With r2SCAN meta-GGA, we obtain for ScHf$_{3}$C$_{2}$Se$_{2}$ (P3m1, No. 156) a bulk modulus of 156 GPa. Calculations on La$_{2}$Pt$_{4}$AlGe$_{3}$ (P$\bar{4}$m2, No. 115) with r2SCAN meta-GGA yield an electrons per atom (filled shells, La 5d) of 2.1, a band centre from the Fermi level (filled shells, La 5d) of -2.76 eV, an electrons per atom (filled shells, La 4f) of 0.2, a band centre from the Fermi level (filled shells, La 4f) of -2.24 eV, an electrons per atom (filled shells, Pt 5d) of 9.0 and a band centre from the Fermi level (filled shells, Pt 5d) of -3.85 eV. With r2SCAN meta-GGA, we obtain for Ti$_{4}$ZnGa$_{11}$ (P4mm, No. 99) a colour CIELAB (L*) of 80, a colour CIELAB (a*) of -1, a colour CIELAB (b*) of 1 and a colour CIELAB (C*) of 1. Calculations on Na$_{6}$Be$_{8}$O$_{11}$ (P$\bar{1}$, No. 2) with r²SCAN shifted to the HSE06 gap yield a refractive index at 589 nm (at 60° from b) of 1.57, a refractive index at 589 nm (at 35° from a) of 1.57 and a refractive index at 589 nm (at 23° from c) of 1.59.